compound	space group	case	theory	remark	result
Na8La2O4(O2)3	R3m	-	HSE	-	calculated VBM–CBM gap 4.08 eV
YOBr (yttrium oxide bromide)	Pmmn	-	rev-vdW-DF2	-	calculated VBM–CBM gap 4.30 eV
SiBO3F	R3	-	r²SCAN	-	calculated VBM–CBM gap 7.49 eV
TiFeBe4	P-6m2	no spin	r²SCAN	-	E_form -0.11 eV atom⁻¹
Rb2NaYBr6	Fm-3m	-	r2SCAN+rVV10	-	E_form -2.03 eV atom⁻¹
ordered Li4Sn0.5Si0.5	R-3m	-	r²SCAN	-	density 2.02 g/cm^3; energy relative to competing phases 30 meV/atom; cohesive energy 2.35 eV atom⁻¹; DOS at the Fermi level 0.18 per eV per atom
Cs2LiLuF6	Fm-3m	-	GGA-PBE	-	average volume per atom 17.7 A^3/atom
TlFeF6	R-3	-	r²SCAN	-	density 5.58 g/cm^3; cohesive energy 3.79 eV atom⁻¹
rock-salt tantalum monocarbide	Fm-3m	-	GGA-PBE	-	calculated VBM–CBM gap 0.00 eV
KCaAs	F-43m	-	r2SCAN+rVV10	-	E_form -0.87 eV atom⁻¹
MnPtBe2	Fm-3m	-	GGA-PBE	-	average volume per atom 10.9 A^3/atom
Ni2InRuO6	R3	-	r2SCAN+U	-	calculated smallest direct gap 1.12 eV
Li2TcO3	C2/m	-	GGA-PBEsol	-	frontier d-band width W 1.49 eV; magnitude of the largest tight-binding hopping matrix element of the frontier d bands 0.424 eV; spread of the on-site energies of the frontier d orbitals 0.13 eV
NaLa2RhO6	P21/c	-	r²SCAN	the magnetic order is undecided	largest local moment 0.93 μ_B; saturation magnetisation μ_0M_s 0.18 T; energetic preference for ferromagnetism over the lowest-lying alternative ordering 3 meV per magnetic atom
Nb2Rh6B	P63mc	-	r²SCAN	-	magnetic moment per atom 0.00 μ_B/atom
Ta2Mo3B4	Immm	-	GGA-PBE	-	average volume per atom 11.5 A^3/atom